Computed values

r2SCAN+rVV10 run on wurtzite AlN with Si on 2.08% of the cation sites and C on 2.08% of the anion sites, stress-free, one quasi-random Al47SiCN47 cell (remark: this method missed its lab check) finished: thickness-extensional coupling factor squared, k_t² = 6.7 %
ωB97M-V//PBE0-D3(BJ) run on gas-phase reaction MoO2(acac)2 → MoO2(acac) + acac, acac: acetylacetonate (remark: not checked against measurements) finished: ΔHr(T = 298 K) = 296.3 kJ mol⁻¹
HSE06 on r2SCAN+rVV10 geometries run on rock salt GaN with Mg on 25% of the cation sites and Si on 25% of the cation sites, stress-free, one quasi-random Ga24Mg12Si12N48 cell (remark: this method missed its lab check) finished: computed bandgap (counting any defect levels) = 3.16 eV
ωB97M-V/C-PCM//B3LYP-D4 with no outer waters run on ligand substitution [Ca(H₂O)₉]²⁺ + NH₃ ⇄ [Ca(NH₃)(H₂O)₇]²⁺ + 2 H₂O in aqueous medium (remark: the same calculation in ωB97M-V/SMD missed its lab check) finished: log₁₀ K_bind (25 °C) = 2.5
rev-vdW-DF2//r2SCAN+rVV10 run on amorphous Si₃N₄ with 4.3 NH₂ and 4.3 NH per 100 Å² of surface, reaction RuO4 → RuO4* (in which the surface's Si-N bond parts) at a full inhibitor layer of CF3COOH (bound by CF3COOH + NH2* → C2O2F3* + NH3; 3.4 per nm²), supercell area of 1.16 nm² (remark: not checked against measurements; from a constrained structure, not a true saddle; its edge-sharing tetrahedra may be unusually reactive; one patch of a glass that a learned potential made; the slab has a lower form) finished: apparent barrier (transition state vs. separated reactants) = 3.19 eV, surface reaction barrier starting from the adsorbed state = 3.58 eV, TS energy on the inhibited surface relative to that on the uninhibited surface, each at its best site = 2.86 eV
LAK on r2SCAN geometries run on a-InGaZnO (In:Ga:Zn = 1:3:6), H atom (neighbours Zn at 1.70 Å (which has 4 O), In at 2.30 Å (4 O); nearest O at 2.31 and 2.46 Å) at interstitial H (charge 0; as H on metal; nearest metals Zn at 1.7 Å, In at 2.3 Å, Zn at 2.5 Å, Ga at 2.6 Å and Ga at 3.2 Å) (remark: a learned potential made the glass; the structure isn't a minimum in HSE06; this form is never the stable one in HSE06) finished: Fermi contact term of the ¹H hyperfine interaction = 793 MHz, ¹H hyperfine coupling tensor principal component (smallest in magnitude) = 791 MHz, principal hyperfine parameter Aii of ¹H (second largest in magnitude) = 792 MHz, ¹H A-tensor principal value (largest by absolute value) = 794 MHz
r2SCAN+rVV10//rev-vdW-DF2 run on splitting of MoO(OH)I₂* into co-products MoOI₂* and OH* on the (321) face of molybdenum (remark: the same calculation in rev-vdW-DF2 missed its lab check; a bond is so stretched that an adsorbate may be little more than its pieces; the barrier may be far too high, as the path may not begin at the reactant's lowest pose) finished: forward activation barrier from the adsorbed reactant = 0.47 eV
rev-vdW-DF2 run on CH₃C(CH₂)NC(ads) → CH₃C(CH)NC(ads) + H(ads) on NiSi(111) with mixed Ni/Si termination (remark: the barrier may be far too high, as the path may not begin at the reactant's lowest pose) finished: d(C–H) at the transition state for the bond being cleaved = 1.72 Å, modulus of the imaginary harmonic frequency of the transition structure on a rigid slab = 949 1/cm, net Bader charge on the adsorbate in the activated complex = -2.51 e, ΔE_ZPE‡ for the forward reaction = -0.15 eV
a collision-limit estimate on ωB97M-V//PBE0-D3(BJ) run on the gas-phase reaction ZnH(OMe) → Zn(OMe) + H (remark: not checked against measurements) finished: upper bound on log10(k∞/s⁻¹) at 200 °C = -21.2, upper bound on log10(k∞/s⁻¹) at 300 °C = -14.6, upper bound on log10(k∞/s⁻¹) at 400 °C = -9.9
r2SCAN-D4//ωB97X-D3(BJ) run on gas-phase dissociative ionization e⁻ + HfF4(py) → HfF4 + pyridine⁺ + 2 e⁻, py: pyridine (remark: not checked against measurements) finished: thermodynamic threshold energy at 0 K = 9.93 eV
r2SCAN run on low-density non-crystalline InGaZnO₄ (mass density 5.53 g/cm³), O atom (bonded to 3 In; 3.25 Å from the defect) at interstitial H (charge -1; as a hydroxyl; nearest metals Ga at 2.4 Å, Zn at 2.5 Å, In at 3.1 Å, Ga at 3.4 Å and Zn at 3.6 Å) (remark: not checked against measurements; a learned potential made the glass; metals trap two of the electrons, and in HSE06 such forms are almost never as stable as charge +1; includes a lasting rearrangement of the glass; without the cell's charged background, about 0.2 eV higher per unit of positive charge; with the core hole its sign may differ) finished: initial-state O 1s core-level binding energy shift relative to the O average in the defect-free film = -0.65 eV, defect-induced initial-state shift in the O 1s binding energy of the same atom = -0.13 eV
PBEsol run on Σ15 (5-12)[11-2] symmetric tilt grain boundary in bcc W (remark: the same calculation in r2SCAN missed its lab check) finished: grain-boundary energy, γGB = 2.693 J/m²
r2SCAN + Boltzmann transport with a constant relaxation time run on hexagonal BaCu (#194), DFT-r2SCAN optimised crystal structure (remark: this method missed its lab check on Hall coefficients for a constant mean free path; without dispersion, so weakly bound layers or chains may lie too far apart; a component's sign depends on the scattering that is assumed) finished: ordinary RH (B ∥ a, B → 0, 295 K) = 0.391 ×10⁻¹⁰ m³/C, low-field ordinary RH (295 K, H ∥ c) = -1.49 ×10⁻¹⁰ m³/C, ordinary Hall coefficient R0 in the weak-field limit at 295 K, averaged over directions (negative for electron-like carriers) = -0.235 ×10⁻¹⁰ m³/C
r2SCAN run on Mg-Ti co-doped wurtzite Al₀.₇₅Sc₀.₂₅N with 8.33% Mg and 8.33% Ti on the cation sites, stress-free, Al₂₈Sc₁₂Ti₄Mg₄N₄₈ SQS supercell, one configuration finished: static k value perpendicular to the c-axis at fixed strain = 9.80, static dielectric constant along c at fixed strain = 13.83
PBE0-D3(BJ)/SMD//B3LYP-D4 run on the aqueous cleavage of the Si-N bond of Si(NH2)2(OH)-NHSiH3 (a cluster model of silicon nitride) by OH⁻ with N(CH3)4⁺, 3 further explicit waters, etchant at 1 mol/L, its parts already together, associative path (remark: this method missed its lab check; ωB97M-V's Si-N barriers are far below those from measured etch rates) finished: activation free energy at 25 °C (largest rise from the reactants or any earlier minimum) = 67.1 kJ mol⁻¹, log10 of the reaction rate per bond in 1/s from the Eyring equation at 25 °C with the preassociated etchant complex at 1 M = 1.0
PBE0-D3(BJ)//ωB97X-D3(BJ) run on the gas-phase dissociative ionization e⁻ + P(iPr)Cl2 → PCl2 + iPr⁺ + 2 e⁻ (remark: not checked against measurements) finished: thermodynamic threshold energy at 0 K = 10.04 eV
rev-vdW-DF2 run on MoSe₂/WSe₂/WSe₂ trilayer with AbA CaC AbA stacking (bottom to top), stacking notation starts at the bottom, capitals mark anions, common in-plane lattice imposed on the layers (remark: not checked against measurements) finished: computed bandgap = 1.10 eV
r2SCAN run on cubic Si (#227), In dopant on the Si lattice site at the positive (interstitial) Frank partial, Burgers vector 1/3⟨111⟩, line along ⟨110⟩, fault plane (111), core structure: 5/7 ring, with every atom fourfold, one defect per 15.4 Å of line (remark: this method missed its lab check) finished: defect–dislocation interaction energy, attraction counted as positive, Fermi energy 0.16 eV above the valence band edge = 1.33 eV, defect–dislocation interaction energy, attraction counted as positive, Fermi energy 0.42 eV above the valence band edge = 1.00 eV
r2SCAN+rVV10 run on cation-codoped polar orthorhombic HfO₂ containing Gd (6.25% of cation sites) and Nb (6.25% of cation sites), fully relaxed, one Hf₂₈Gd₂Nb₂O₆₄ SQS, uniform shift-across (SA) switching path through Pbcm, O passing through the cation planes (remark: not checked against measurements) finished: polarisation switching barrier = 152.8 meV per formula unit, energy of the polarization-reversed state with respect to the starting state, for a fixed dopant arrangement = 1.5 meV per formula unit, half the switched polarization along c = 67.5 μC/cm2
ωB97M-V//ωB97X-D3(BJ) run on gaseous NiI⁻, anion of: nickel monoiodide (remark: a ground state's spin is unsure) finished: 2S+1 (ground state) = 3
HSE06 ΔSCF on r2SCAN+rVV10 geometries run on low-cristobalite SiO₂ (101) facet terminated by single silanols at 4.9/nm², N atom (in C12H16HfN; bonded to 2 H and Hf; accepting 2 H bonds from O) of the adsorbed product of the step O-Hf(MeCp)2(OMe)* + NH3 → O-Hf(MeCp)2(NH2)* + MeOH (earlier: Hf(MeCp)2Me(OMe) binds at O-H and loses Me as CH4), 0.61 nm⁻² coverage (remark: its lab check passed, but had no case like this; the product may have lower forms) finished: N 1s BE (vs. E_vac of the adsorbate-free surface, one-point calibration to experiment) = 403.43 eV
transition-state theory on r2SCAN+rVV10 run on a-SiN:H with 20 at.% H (Si₄₄N₆₂H₂₆ model), one NH3 molecule, at one cell's limiting aperture, a ring window of 8 Si and 8 N atoms, centered 1.26 Å from the closest atom of the undeformed glass, nearest contact H–N 1.48 Å (remark: not checked against measurements; the glass is a bond-switching model; for the intact gas, which may also react with the glass; uncertain by an order of magnitude or more; a real film may be far more permeable) finished: log_10 of the 200 °C dilute-gas permeability through that cell, expressed in mol s⁻¹ m⁻¹ Pa⁻¹ = -36.0, log_10 of the 400 °C dilute-gas permeability through that cell, expressed in mol s⁻¹ m⁻¹ Pa⁻¹ = -30.2
harmonic transition-state theory on rev-vdW-DF2 run on reaction CHCHCHCHCHCHCHCH* + O* → CHCHCHCHCHCHCCH* + OH* on the Cu(111) surface (remark: this method missed its lab check on barriers) finished: common logarithm of the rate constant of the forward reaction in s⁻¹ per site, at 200 °C and unit coverages = 2.2, common logarithm of the rate constant of the forward reaction in s⁻¹ per site, at 300 °C and unit coverages = 4.2, common logarithm of the rate constant of the forward reaction in s⁻¹ per site, at 400 °C and unit coverages = 5.6, log10 of the reverse rate constant in s⁻¹ at 300 °C, per site at unit coverages = 2.9
CCSD(T)//ωB97X-D3(BJ) run on bond breaking in a free GaI molecule to give neutral Ga and I atoms (remark: not checked against measurements) finished: D_0 = 3.37 eV